At the RPBE at r²SCAN's lattice level, a carbon-for-oxygen substitution (C_O) in monoclinic hafnium oxide [P21/c] (q = -2, 4-coordinate O site, point group C1) shows an average distance between the defect C atom and 4 neighboring Hf atoms of 2.114 angstrom.